r²SCAN gives orthorhombic Al$_{11}$Ba$_{3}$ in Immm a DOS at E$_{F}$ of 0.43 per eV per atom.

r²SCAN predicts that LaCo2BC in Cmcm has a DOS at E$_{F}$ of 0.60 per eV per atom.

r2SCAN+rVV10 predicts that La3ZnN in Pnma has a DOS at E$_{F}$ of 0.39 per eV per atom.

r²SCAN predicts that LaNiSi2 in Cmcm has a DOS at E$_{F}$ of 0.41 per eV per atom.

r²SCAN gives cubic InCdRh$_{2}$ in Fm$\bar{3}$m a DOS at E$_{F}$ of 0.37 per eV per atom.

r²SCAN predicts that BaPt4Ga6 in P-6m2 has a DOS at E$_{F}$ of 0.37 per eV per atom.

r²SCAN predicts that tetragonal SnAg$_{2}$Mg in P4/mmm has a DOS at E$_{F}$ of 0.32 per eV per atom.

r²SCAN gives orthorhombic Pd$_{2}$Se$_{3}$ in Pbcn a DOS at E$_{F}$ of 0.49 per eV per atom.